We ran rev-vdW-DF2 on a neutral selenium vacancy (next to 1 Sn and 2 Ti) in TiSn2PtSe8 (space group P2/m, no. 10) (cell size N_atoms = 24) and found that its density of states within about 0.4 eV of the Fermi level is 0.236 states/eV per atom.